When NbRu3 (space group I4/mmm, no. 139) is calculated with DFT-r2SCAN, the optical dielectric constant (real part, 633 nm) is -11 and the imaginary permittivity ε″ at 633 nm is 35.
We ran DFT-r2SCAN on ZnGa12Al6 (space group R-3, no. 148) and found that its optical dielectric constant (real part, 633 nm) is -34 and its imaginary permittivity ε″ at 633 nm is 25.
When Hf2AgIn (space group P4/mmm) is calculated with DFT-r2SCAN, the optical dielectric constant (real part, 633 nm) is -4.9 and the imaginary permittivity ε″ at 633 nm is 13.
When Nb5Mo4Zn (space group P4/mmm, no. 123) is calculated with DFT-r2SCAN, the optical dielectric constant (real part, 633 nm) is -4.7 and the imaginary permittivity ε″ at 633 nm is 29.
When Hf2SnB (space group R-3m, no. 166) is calculated with DFT-r2SCAN, the optical dielectric constant (real part, 633 nm) is 5.2 and the imaginary permittivity ε″ at 633 nm is 22.
When ScAg2Si2 (space group I4/mmm, no. 139) is calculated with DFT-r2SCAN, the optical dielectric constant (real part, 633 nm) is 0.47 and the imaginary permittivity ε″ at 633 nm is 20.
When Mn2FeAl (space group P4mm, no. 99) is calculated with DFT-r2SCAN, the optical dielectric constant (real part, 633 nm) is -1.4 and the imaginary permittivity ε″ at 633 nm is 23.
We ran DFT-r2SCAN on FeRh5Zn4 (space group P4/mmm) and found that its optical dielectric constant (real part, 633 nm) is -0.09 and its imaginary permittivity ε″ at 633 nm is 19.